With DFT (PBEsol), we obtain for a chalcopyrite CuInSe₂(110) slab (t_film = 6.1 Å) a mean distance to the nearest neighbour of 2.402 Å, a distance between the film's outermost nuclei of 4.488 Å and a shortest distance between two atoms of 2.324 Å. With DFT (LDA), we obtain for a cuprite Cu₂O(111) slab (t_film = 7.3 Å) a computed band gap of 0.61 eV. In the lab, bulk Cu2O (cuprite, Pn-3m) shows a band gap of 2.17 eV. With DFT (PBE), we obtain for a Ni₂AuAg(010) slab (C2/m, No. 12) (t_film = 4.2 Å) a density of states within about 0.2 eV of the Fermi level of 1.036 states/eV per atom, a spin polarisation near the Fermi level of -64.58 % and a largest spin moment on one atom of 0.736 μB. Calculations on NaLiTaNbO₆ (R3, No. 146) with DFT (PBE) (remark: doubtful) yield a hole mass (harmonic mean over directions) of 3.024 m_e. With DFT (LDA), we obtain for Al₂PAs (Pmc2₁, No. 26) a volume of 21.2 Å³/atom. Calculations on a neutral Se-on-Sb antisite defect (site 2 of 4) in Sb₄Te₅Se (P1, No. 1) (cell size N_atoms = 30) with PBE+D3(BJ) (remark: doubtful) yield a net spin moment of the cell of 0.496 μB and a largest spin moment on one atom of 0.091 μB. Calculations on Cl substituting for O (site 5 of 6) in Ba3HfTi2O9 (Pmm2) (1 in 18) with DFT (r2SCAN) yield a lattice constant a of 4.031 Å, a lattice constant b of 12.07 Å, a lattice constant c of 4.425 Å, a mean distance from the doped site to its 2 nearest neighbours of 2.469 Å and a change in volume per atom of 6.262 %. Calculations on Ta₂WMoS₈ (P1, No. 1) with PBE+D3(BJ) yield a lattice constant a of 3.232 Å, a lattice constant b of 5.608 Å and a lattice constant c of 12.39 Å. Calculations on a free-standing 2D crystal of Al₂SeS (R3m, No. 160) (number of layers: 1) with PBE0@PBE yield a computed band gap of 3.51 eV. Calculations on substitutional Ge in a sheet of P (1 of 32 replaced) with WC yield an electron affinity of 5.11 eV. With DFT (LDA), we obtain for a free-standing 2D crystal of Fe₃NiS₄ (remark: doubtful) a work function of 4.79 eV. With LDA (VWN), we obtain for Hf₂CSn MAX phase (P6₃/mmc, No. 194) a density of states within about 0.4 eV of the Fermi level of 0.348 states/eV per atom. With optB88-vdW, we obtain for a neutral W vacancy (next to 6 Se) in W3MoSe4Te4 (P3m1) (36-atom cell, from the pure elements) (remark: doubtful: it includes the strain energy of another functional's geometry) a formation energy of 4.07 eV. With DFT (PBE), we obtain for Ge substituting for Al in Sc2Al (P63/mmc) (1 in 12) a substitution energy of -0.76 eV. Calculations on the (110) face of coloradoite (HgTe) (t_film = 7.1 Å) with DFT (PBE) yield a surface energy of 0.14 J/m2. With DFT (r2SCAN), we obtain for a neutral Hf-on-Zr antisite defect in HfZrO₄ (P4̄m2, No. 115) (cell size N_atoms = 48) a computed widest gap near the Fermi level of 4.864 eV and a computed gap between filled and empty levels of 4.864 eV.